Task: estimate the HSE06 hybrid DFT result for CaSiSeO6 [No. 149].
Answer: theoretical band gap 5.39 eV

Task: estimate the HSE06 hybrid DFT result for zinc-blende InP [F-43m] (+3.6% shear strain between [110] and [001]).
Answer: theoretical band gap 1.25 eV
Experimentally, unstrained InP (F-43m) has a band gap of 1.35 eV (300 K).